Relaxed structures from a DFT study of an O vacancy near the interface of Al2O3 on In-terminated InAs(001)

They can include metastable forms and reference structures, such as a clean host or a free molecule. Learned potentials proposed many of the starting structures, and made any amorphous part.

A periodic cell (Al62As40H2In48O103, charge +2), relaxed in r2SCAN:
255
Lattice="12.2171 0 0 0 12.2171 0 -0.1269 -0.2775 28.9809" pbc="T T T"
O 8.266 8.009 0.031
In 3.28 5.406 0.097
In 2.65 0.205 0.313
In 6.338 8.659 0.441
In 11.974 9.282 0.359
In 6.218 2.878 0.585
In 9.109 6.136 0.62
In 9.031 11.997 0.563
As 1.368 4.137 1.429
As 4.479 7.296 1.654
As 4.453 1.424 1.845
As 1.528 10.576 1.784
As 10.748 1.301 1.855
As 7.635 4.522 2.027
As 10.85 7.522 1.968
As 7.454 10.516 1.963
In 0.173 5.831 3.249
In 2.926 2.997 3.317
In 3.085 8.954 3.264
In 9.244 2.93 3.384
In 9.179 9.037 3.384
In 0.048 12.056 3.449
In 5.988 12.105 3.442
In 5.998 5.982 3.457
As 1.576 7.442 4.839
As 1.547 1.41 4.923
As 7.635 1.4 4.868
As 4.492 4.419 4.929
As 10.779 4.458 4.873
As 7.627 7.506 4.887
As 4.518 10.495 4.897
As 10.694 10.54 4.936
In 6.092 2.9 6.436
In 9.174 5.959 6.405
In 0.01 8.957 6.418
In 6.128 9.026 6.436
In 9.142 12.078 6.444
In 0.012 2.921 6.459
In 3.065 6.001 6.493
In 3.049 12.074 6.457
As 10.684 1.392 7.95
As 7.637 4.434 7.95
As 1.529 10.518 7.948
As 4.586 1.37 8
As 1.529 4.451 7.988
As 4.656 7.487 7.991
As 10.683 7.459 7.986
As 7.613 10.562 7.988
In 3.066 2.946 9.526
In 9.149 2.894 9.493
In 9.123 8.994 9.508
In 3.148 9.07 9.471
In 0.01 12.082 9.464
In -0.008 5.931 9.551
In 6.13 5.919 9.565
In 6.1 12.063 9.575
As 1.66 7.47 10.923
As 1.534 1.394 11.031
As 10.674 10.575 10.961
As 7.625 1.414 11.072
As 10.689 4.35 11.073
As 4.587 4.406 11.129
As 7.617 7.475 11.103
As 4.549 10.59 11.14
In 0.187 9.121 12.306
In 9.162 12.073 12.543
In -0.025 2.8 12.638
In 9.211 5.934 12.586
In 3.048 5.993 12.632
In 3.108 0.051 12.683
In 6.088 2.85 12.703
In 5.975 8.92 12.652
As 11.098 7.411 13.725
As 7.655 10.465 13.995
As 1.331 10.8 13.995
As 1.568 4.33 14.137
As 10.646 1.277 14.242
As 7.575 4.501 14.165
As 4.486 7.438 14.318
As 4.746 1.275 14.418
In 9.397 8.831 15.045
In 2.966 9.428 15.384
In 8.877 2.691 15.559
In 3.438 3.238 15.641
In 0.145 5.968 15.568
H 8.614 7.275 15.641
In 11.894 11.835 15.923
In 6.232 5.887 16.044
In 6.4 11.639 16.01
O 7.378 1.4 16.289
O 10.941 9.922 16.261
O 4.664 10.082 16.455
O 4.257 5 16.667
O 10.89 5.924 16.905
O 1.683 6.715 16.967
O 6.462 7.82 16.954
O 1.438 -0.016 17.158
O 7.944 10.391 17.28
O 2.475 2.608 17.417
O 7.855 5.367 17.38
Al 9.349 6.379 17.448
Al 5.009 8.66 17.443
O 1.862 9.496 17.46
O 9.402 3.112 17.561
O 11.595 1.394 17.671
Al 3.178 5.957 17.703
O 9.289 8.158 17.809
Al 1.095 1.546 17.933
Al 10.626 9.32 17.864
Al 7.252 1.485 18.033
Al 7.588 8.751 18.011
Al 1.2 8.012 18.083
O 6.119 0.139 18.209
Al 1.977 11.027 18.336
O 3.987 7.489 18.351
Al 8.374 4.107 18.607
Al 8.636 11.287 18.623
O 8.74 0.8 18.689
Al 10.35 2.091 18.747
O 5.86 9.535 18.741
O 10.37 10.833 18.746
O 6.896 3.03 18.83
O 11.843 8.483 18.815
O 2.51 4.88 19.008
O 3.506 11.32 19.006
Al 2.859 3.14 19.079
Al 5.182 11.188 19.052
O 9.381 5.675 19.238
O 5.475 5.24 19.545
O 1.596 2.008 19.647
O 11.634 3.395 19.632
O 1.787 7.465 19.623
O 7.434 7.703 19.577
O 0.83 11.48 19.765
O 8.094 10.158 19.909
O 4.263 2.674 20.086
O 9.27 3.262 20.096
Al 5.786 3.643 20.083
Al 11.268 11.57 20.063
Al 10.687 4.782 20.211
O 12.017 6.024 20.198
Al 6.16 6.615 20.218
Al 3.463 7.828 20.207
O 10.725 1.007 20.324
Al 1.593 5.696 20.366
Al 11.669 7.747 20.485
Al 6.552 9.192 20.465
Al 8.858 6.687 20.715
O 5.189 7.959 20.836
O 5.651 10.81 20.814
Al 0.453 2.715 20.943
O 9.916 8.122 20.907
O 3.035 9.406 21.058
Al 1.625 -0.121 21.289
O 3.044 6.374 21.27
Al 9.876 2.195 21.387
Al 9.06 9.789 21.377
O 10.7 10.551 21.432
O 1.348 4.223 21.521
O 7.322 6.216 21.493
O 3.369 0.069 21.577
Al 4.2 1.674 21.63
O 5.922 1.117 21.72
O 6.528 3.671 21.708
O 9.888 5.484 21.68
Al 4.102 10.633 21.853
O 0.92 1.285 22.019
O 0.345 8.084 22.013
O 7.553 8.866 22.098
O 11.241 2.816 22.314
Al 1.783 9.19 22.329
O 0.93 10.798 22.312
O 8.337 11.258 22.287
Al 6.614 11.771 22.303
O 8.703 1.739 22.579
Al 6.97 2.228 22.692
Al 6.84 5.189 22.814
O 3.765 2.739 22.906
Al 3.455 6.423 22.929
Al 11.524 10.757 23.021
O 4.989 5.422 23.088
O 5.395 10.839 23.153
Al 1.081 4.533 23.276
O 10.865 0.191 23.448
Al 10.095 5.201 23.45
O 11.944 5.614 23.409
O 2.673 8.009 23.391
Al -0.069 1.573 23.484
O 3.05 10.385 23.499
Al 8.977 0.142 23.588
O 8.31 4.455 23.552
Al 11.828 7.481 23.643
Al 7.157 8.204 23.633
O 7.108 0.52 23.871
Al 4.616 3.829 23.907
O 2.499 5.399 24.059
O 10.085 6.932 24.131
O 11.55 9.343 24.063
O 6.221 2.925 24.214
O 0.765 3.089 24.209
O 7.004 6.596 24.198
Al 4.273 11.291 24.388
Al 2.813 9.104 24.897
O 4.469 0.668 24.995
O 6.63 9.118 25.017
O 0.712 0.816 25.111
O 9.005 11.256 25.052
Al 8.224 3.67 25.151
O 0.547 7.527 25.238
O 9.946 4.274 25.274
Al 6.401 1.274 25.363
O 4.422 4.595 25.572
O 3.681 7.651 25.643
Al 7.496 10.572 25.641
Al 3.211 5.891 25.691
O 1.559 10.109 25.735
O 4.275 10.098 25.712
O 8.097 2.021 25.85
Al 1.195 2.425 25.788
Al 10.191 6.865 25.887
Al -0.091 9.173 25.927
Al 7.13 6.328 26.003
O 7.121 4.572 26.262
Al 5.183 8.457 26.3
Al 0.791 11.708 26.287
O 6.398 11.786 26.286
O 11.529 10.831 26.388
Al 3.972 1.391 26.537
O 2.73 2.505 26.497
O 10.497 8.482 26.505
O 8.608 6.991 26.57
O 5.54 2.201 26.725
Al 5.514 3.972 26.809
Al 10.845 4.099 26.794
O 11.39 5.829 26.803
Al 9.848 10.87 26.8
O 0.111 3.15 26.947
Al 0.695 6.757 26.864
O 5.851 6.987 26.916
O 8.258 9.927 27.042
O 2.182 5.81 27.112
Al 5.037 11.013 27.115
Al 8.743 1.705 27.497
O 3.89 -0.021 27.632
O 9.594 0.178 27.619
O 0.602 8.313 27.646
Al 9.053 8.513 27.698
O 9.996 2.893 27.801
O 5.383 9.466 27.805
O 1.01 0.371 27.86
H 9.483 5.111 28.132
O 4.945 4.177 28.444
O 10.086 9.898 28.603
In 11.86 1.973 28.69
O 7.594 1.403 28.784

A periodic cell (Al62As40H2In48O103, charge +1, net moment 1 μB), relaxed in r2SCAN:
255
Lattice="12.2171 0 0 0 12.2171 0 -0.1269 -0.2775 28.9809" pbc="T T T"
In 3.337 5.325 0.192
O 10.361 10.229 0.172
In 2.718 0.156 0.296
In 6.395 8.726 0.427
In 9.087 6.196 0.466
In 6.254 2.775 0.613
In 12.128 9.159 0.632
In 9.139 12.04 0.614
As 1.364 4.084 1.435
As 4.543 7.307 1.6
As 4.457 1.385 1.863
As 10.784 1.369 1.915
As 7.673 4.539 1.912
As 1.648 10.592 1.877
As 10.801 7.39 2.016
As 7.479 10.554 1.958
In 0.199 5.738 3.25
In 2.918 2.99 3.306
In 3.156 8.907 3.28
In 9.229 2.994 3.37
In 6.03 5.976 3.386
In 9.168 9.022 3.359
In 0.077 12.052 3.451
In 5.973 12.077 3.451
As 7.616 1.425 4.812
As 1.558 7.431 4.791
As 1.542 1.418 4.929
As 4.5 4.434 4.869
As 10.769 4.448 4.896
As 7.598 7.508 4.86
As 4.521 10.477 4.916
As 10.679 10.545 4.891
In 6.066 2.906 6.38
In 3.038 5.989 6.435
In 9.138 5.964 6.362
In -0.015 8.943 6.357
In 6.111 9.012 6.439
In 3.022 12.056 6.435
In 9.107 12.091 6.38
In -0.028 2.886 6.462
As 4.558 1.379 7.933
As 10.609 1.387 7.939
As 1.481 4.463 7.937
As 7.585 4.453 7.895
As 10.63 7.478 7.916
As 1.465 10.519 7.899
As 7.587 10.587 7.944
As 4.587 7.492 7.959
In 3.009 2.928 9.43
In 9.082 9.007 9.442
In 3.056 9.066 9.425
In 12.13 12.037 9.42
In 9.083 2.938 9.454
In 6.076 5.935 9.502
In 12.107 5.921 9.467
In 6.064 12.095 9.513
As 1.498 7.492 10.846
As 1.404 1.427 10.909
As 7.569 1.455 11.03
As 4.503 4.419 11.016
As 7.58 7.486 11.027
As 10.609 10.532 10.956
As 4.502 10.595 11.036
As 10.583 4.411 11.055
In 2.883 5.953 12.448
In 0.016 9.003 12.366
In 2.937 -0.006 12.463
In 5.967 8.956 12.537
In 9.106 12.092 12.476
In 12.092 2.822 12.556
In 6.021 2.94 12.602
In 9.15 6.032 12.601
As 7.523 10.585 13.926
As 1.249 10.773 13.906
As 1.358 4.44 14.038
As 4.279 7.506 14.012
As 10.881 7.49 13.979
As 4.426 1.417 14.129
As 7.493 4.558 14.141
As 10.655 1.24 14.187
In 9.316 9.217 15.213
In 8.778 2.615 15.317
In 2.821 9.387 15.333
In 3.144 3.253 15.502
In 5.897 11.929 15.532
In 5.765 5.94 15.598
In -0.01 5.939 15.713
H 8.443 7.706 15.754
O 7.227 1.349 15.906
In 11.952 11.777 15.871
O 4.62 10.14 16.075
O 11.061 9.921 16.377
O 4.05 4.93 16.508
O 6.385 7.643 16.66
O 1.52 6.745 16.997
Al 5.078 8.724 17.067
O 11.094 5.218 17.209
O 1.315 0.119 17.283
O 2.281 2.69 17.35
O 8.279 9.832 17.286
O 8.876 2.599 17.411
Al 7.95 8.055 17.456
O 1.908 9.694 17.466
Al 3.111 6.015 17.557
O 3.841 7.617 17.591
O 5.811 0.285 17.699
Al 7.218 1.424 17.68
O 8.204 5.333 17.712
O 11.383 1.582 17.78
O 9.757 7.77 17.768
Al 0.867 1.7 17.955
Al 9.802 6.016 17.993
Al 10.814 9.177 17.964
Al 1.531 8.124 18.118
O 5.674 9.71 18.37
Al 1.898 11.162 18.448
O 8.496 0.396 18.489
Al 8.214 3.806 18.533
Al 8.677 10.885 18.61
Al 9.876 1.658 18.697
O 6.663 2.885 18.675
Al 5.127 11.327 18.711
O -0.041 8.551 18.93
O 10.429 10.664 18.877
Al 2.827 3.226 18.955
O 2.562 4.968 18.999
O 7.34 7.761 19.14
O 3.469 11.347 19.225
O 5.439 5.291 19.409
O 1.462 2.265 19.611
O 2.21 7.505 19.608
O 9.71 5.859 19.742
O 9.114 2.961 19.839
Al 6.51 9.259 19.847
Al 5.687 3.67 19.942
O 0.781 11.609 19.865
O 4.144 2.741 20.042
Al 6.326 6.613 19.988
O 8.114 10.008 20.046
Al 11.202 11.512 20.204
O 10.565 0.915 20.307
O 0.123 6.177 20.445
O 5.746 11.009 20.431
Al 1.889 5.803 20.469
Al 11.901 7.908 20.611
Al 3.565 7.986 20.608
O 5.317 8.054 20.562
O 11.387 3.458 20.65
Al 10.95 5.118 20.667
O 10.181 8.174 20.834
Al 0.736 2.899 21.078
O 3.049 9.568 21.236
Al 4.09 11.012 21.158
Al 9.977 2.328 21.333
O 7.383 6.175 21.329
Al 9.051 6.842 21.289
Al 1.47 0.044 21.418
O 3.202 0.324 21.533
O 3.204 6.479 21.497
Al 9.084 9.647 21.539
O 6.366 3.717 21.581
O 10.652 10.563 21.618
O 5.861 1.21 21.731
Al 4.195 1.846 21.662
O 1.555 4.347 21.687
O 0.706 1.466 22.105
O 9.992 5.513 22.134
O 0.513 8.204 22.205
Al 6.534 11.811 22.228
O 8.651 1.556 22.269
O 8.163 11.036 22.342
O 0.87 10.939 22.367
O 8.475 8.268 22.542
Al 7.053 2.379 22.621
Al 1.9 9.42 22.641
Al 6.858 5.183 22.715
O 5.054 10.96 22.744
O 3.643 2.863 22.933
O 10.804 2.892 23.026
O 5.058 5.427 23.231
Al 3.6 6.511 23.172
Al 11.525 10.784 23.169
Al 8.902 0.103 23.407
O 8.065 3.909 23.377
O 10.819 0.2 23.516
Al 1.294 4.585 23.477
O 2.893 8.117 23.536
Al 10.497 4.605 23.571
Al 11.991 1.629 23.672
O 12.072 5.588 23.656
O 7.094 0.442 23.808
Al 11.929 7.563 23.822
O 2.648 10.474 23.924
Al 4.634 3.807 23.969
O 7.299 6.278 24.13
O 6.074 2.744 24.228
Al 8.326 7.736 24.244
Al 4.177 11.211 24.205
O 0.863 3.095 24.302
O 2.609 5.495 24.254
O 10.207 7.237 24.339
O 11.743 9.437 24.28
O 4.47 0.515 24.992
O 9.039 11.301 24.958
Al 8.158 3.528 25.09
O 7.006 8.929 25.083
O 0.635 0.779 25.206
Al 2.839 9.101 25.154
Al 6.37 1.161 25.285
O 9.854 4.271 25.268
O 0.649 7.558 25.422
O 4.498 9.987 25.524
O 4.428 4.471 25.666
Al 7.624 10.473 25.668
O 8.108 1.913 25.828
O 3.712 7.646 25.84
Al 1.208 2.363 25.871
Al 3.379 5.888 25.898
Al 7.131 6.093 25.914
Al 10.232 6.876 26.086
O 8.527 7.066 26.125
Al 5.415 8.358 26.16
Al -0.004 9.13 26.231
O 1.652 10.047 26.205
O 6.499 11.703 26.238
O 7.143 4.38 26.304
Al 0.847 11.664 26.403
Al 3.988 1.243 26.532
O 11.548 10.802 26.547
Al 9.919 11.313 26.509
O 2.728 2.346 26.602
O 5.552 2.041 26.751
Al 10.791 4.082 26.805
O 11.458 5.744 26.824
O 5.824 6.766 26.753
O -0.025 3.011 26.932
Al 5.524 3.804 26.855
O 10.589 8.385 26.891
Al 0.78 6.668 26.994
Al 5.109 10.909 26.969
O 8.601 10.244 27.143
O 2.252 5.708 27.234
Al 8.724 1.794 27.505
O 3.923 -0.202 27.591
O 9.906 0.46 27.593
O 5.579 9.384 27.663
H 9.3 5.44 27.82
O 1.026 0.352 27.938
O 9.83 3.097 27.889
O 0.68 8.161 27.885
Al 9.324 8.92 28.038
O 4.976 4.053 28.49
In 11.69 1.783 28.605
O 7.651 1.293 28.785
O 8.183 7.835 28.827

A periodic cell (Al62As40H2In48O103, charge +1, net moment 1 μB), relaxed in r2SCAN:
255
Lattice="12.2171 0 0 0 12.2171 0 -0.1269 -0.2775 28.9809" pbc="T T T"
In 2.729 0.164 0.303
O 10.324 10.224 0.282
In 6.36 8.719 0.42
In 9.025 6.178 0.471
In 12.095 9.018 0.65
In 6.189 2.908 0.715
In 9.181 12.045 0.691
As 1.37 4.188 1.38
As 4.491 7.33 1.587
As 1.56 10.607 1.828
As 4.411 1.424 1.877
As 7.41 10.6 1.933
As 10.756 1.421 1.975
As 7.622 4.603 2.035
As 10.656 7.388 2.074
In 0.106 5.767 3.232
In 3.086 8.954 3.224
In 2.852 3.014 3.281
In 9.171 3.008 3.421
In 5.943 6.028 3.426
In 9.061 9.063 3.365
In 0.039 12.062 3.452
In 5.92 12.103 3.45
As 7.564 1.426 4.833
As 1.516 7.448 4.751
As 1.495 1.444 4.921
As 4.422 4.449 4.868
As 10.732 4.464 4.919
As 7.522 7.55 4.891
As 4.463 10.49 4.898
As 10.628 10.554 4.877
In 9.092 5.998 6.349
In 12.162 8.954 6.324
In 6.012 2.93 6.368
In 2.976 6.015 6.42
In 2.984 12.081 6.414
In 9.073 12.097 6.379
In 12.152 2.9 6.469
In 6.041 9.048 6.452
As 4.519 1.395 7.922
As 10.574 1.394 7.936
As 1.442 4.485 7.935
As 7.546 4.472 7.876
As 10.6 7.498 7.9
As 1.426 10.533 7.871
As 7.55 10.602 7.944
As 4.532 7.503 7.956
In 2.978 2.948 9.412
In 9.049 2.957 9.43
In 9.055 9.021 9.426
In 3.008 9.083 9.409
In 12.104 12.044 9.404
In 12.074 5.947 9.456
In 6.043 5.951 9.481
In 6.032 12.116 9.495
As 1.461 7.514 10.847
As 1.383 1.438 10.888
As 10.587 10.538 10.942
As 7.548 1.465 11.005
As 4.48 4.429 11
As 10.56 4.423 11.029
As 7.56 7.49 11.007
As 4.473 10.606 11.008
In 9.092 -0.11 12.448
In 2.921 0.008 12.436
In 2.869 5.972 12.424
In -0.008 9.029 12.375
In 12.068 2.833 12.527
In 5.954 8.976 12.498
In 6.002 2.941 12.57
In 9.141 6.04 12.575
As 7.507 10.597 13.896
As 1.228 10.82 13.901
As 1.361 4.438 14.01
As 4.269 7.532 13.984
As 10.862 7.493 13.973
As 4.441 1.392 14.113
As 7.489 4.547 14.103
As 10.648 1.242 14.155
In 9.288 9.222 15.189
In 8.757 2.592 15.269
In 2.832 9.441 15.284
In 3.163 3.24 15.444
In 5.779 5.954 15.523
In 5.897 11.898 15.548
In -0.006 5.935 15.678
H 8.356 7.719 15.707
O 7.227 1.313 15.915
In 11.954 11.825 15.903
O 4.629 10.135 16.09
O 11.048 9.943 16.327
O 4.084 4.915 16.459
O 6.33 7.596 16.713
O 1.51 6.69 17.008
O 11.09 5.179 17.148
Al 5.04 8.708 17.084
O 1.412 0.113 17.305
O 2.353 2.692 17.333
O 8.243 9.82 17.256
O 8.954 2.565 17.356
Al 7.934 8.04 17.429
O 1.952 9.704 17.436
Al 3.111 5.977 17.468
O 3.742 7.628 17.556
Al 7.264 1.367 17.677
O 11.475 1.549 17.724
O 8.223 5.306 17.677
O 9.761 7.762 17.679
O 5.85 0.234 17.769
Al 0.957 1.691 17.946
Al 9.818 6.009 17.926
Al 10.865 9.14 17.889
Al 1.682 8.111 18.087
O 5.647 9.663 18.404
O 8.576 0.371 18.458
Al 8.304 3.773 18.475
Al 1.941 11.132 18.46
Al 9.958 1.636 18.633
O 6.753 2.846 18.637
Al 8.71 10.852 18.571
O 0.019 8.493 18.814
O 10.467 10.618 18.837
Al 5.138 11.283 18.779
Al 2.913 3.234 18.922
O 2.596 4.97 18.962
O 7.373 7.734 19.137
O 3.48 11.255 19.321
O 5.467 5.228 19.466
O 1.566 2.261 19.615
O 9.763 5.853 19.673
O 2.28 7.564 19.666
O 9.232 2.951 19.779
Al 5.829 3.61 19.926
Al 6.53 9.215 19.854
O 0.825 11.57 19.882
O 4.225 2.745 20.04
Al 6.361 6.575 19.985
O 8.11 10.026 20.012
O 10.669 0.91 20.244
Al 11.239 11.482 20.157
Al 1.895 5.897 20.346
O 0.151 6.168 20.409
Al 11.853 7.915 20.482
O 5.75 10.937 20.497
O 11.505 3.477 20.617
Al 10.975 5.108 20.624
O 5.355 8 20.578
O 10.131 8.207 20.655
Al 3.622 7.902 20.779
Al 0.828 2.903 21.075
Al 9.078 6.855 21.212
Al 10.072 2.299 21.278
O 7.445 6.124 21.287
Al 4.099 10.917 21.263
Al 1.501 0.052 21.42
O 6.63 3.597 21.5
O 3.259 6.311 21.463
O 3.095 9.447 21.456
Al 9.108 9.626 21.478
O 3.247 0.306 21.577
Al 4.273 1.791 21.603
O 10.649 10.59 21.58
O 5.903 1.145 21.716
O 1.721 4.324 21.754
O 0.35 8.352 22.012
O 0.774 1.489 22.114
O 10.024 5.536 22.07
O 8.747 1.489 22.193
Al 6.564 11.729 22.229
O 8.19 10.983 22.346
O 0.872 11.018 22.428
Al 3.554 4.937 22.479
O 8.509 8.238 22.463
Al 7.173 2.246 22.557
Al 7.024 5.114 22.682
Al 1.727 9.425 22.696
O 3.848 3.052 22.793
O 5.102 10.927 22.812
O 10.85 2.888 22.95
O 5.232 5.116 23.086
Al 11.493 10.833 23.13
Al 8.937 0.063 23.391
O 8.314 3.933 23.377
O 10.818 0.227 23.511
Al 10.3 4.542 23.53
Al 1.137 4.603 23.56
Al 12.006 1.635 23.674
O 11.992 5.618 23.689
O 7.158 0.456 23.769
Al -0.085 7.623 23.812
O 1.746 8.156 23.943
O 2.73 10.405 23.907
O 2.675 5.299 24.023
Al 4.916 3.674 24.099
O 7.398 6.241 24.108
O 6.344 2.703 24.209
Al 8.442 7.706 24.189
O 0.843 3.07 24.32
O 10.278 7.378 24.286
O 11.675 9.536 24.269
Al 4.21 11.196 24.262
O 4.507 0.569 24.932
O 7.012 8.895 25.027
O 9.014 11.302 24.964
Al 8.182 3.471 25.104
O 0.644 0.781 25.222
Al 2.683 9.105 25.173
Al 6.482 1.118 25.326
O 9.895 4.143 25.287
O 4.514 4.49 25.613
Al 3.395 5.918 25.573
O 3.764 7.671 25.562
O 4.454 10.025 25.599
O 0.196 7.523 25.728
Al 7.622 10.409 25.652
O 8.157 1.878 25.902
Al 1.213 2.357 25.902
Al 7.267 6.129 25.923
Al 10.472 7.016 26.049
Al 12.001 9.293 26.043
O 8.705 7.063 26.104
Al 5.42 8.351 26.064
O 6.507 11.674 26.216
O 7.179 4.39 26.275
O 1.496 10.018 26.271
Al 4.035 1.26 26.507
O 2.769 2.354 26.545
O 11.445 10.933 26.525
Al 0.777 11.721 26.481
Al 9.801 11.373 26.56
O 5.576 2.105 26.668
O 5.888 6.783 26.677
Al 10.786 4.044 26.825
Al 5.562 3.874 26.888
O 2.28 5.678 26.94
O 0.025 3.044 26.97
O 11.346 5.695 26.995
Al 5.131 10.893 27.014
O 10.679 8.473 27.095
O 8.574 10.185 27.128
Al 0.726 6.549 27.154
O 3.963 -0.169 27.591
Al 8.703 1.835 27.628
O 5.6 9.344 27.634
O 9.727 0.405 27.739
H 8.969 5.289 27.866
O 1.027 0.426 27.983
O 9.899 3.072 27.976
Al 9.297 8.94 28.121
O 4.946 4.12 28.486
O 0.956 7.509 28.538
In 11.851 2.032 28.815
O 7.544 1.457 28.856
O 8.146 7.837 28.852
In 3.133 5.224 28.977
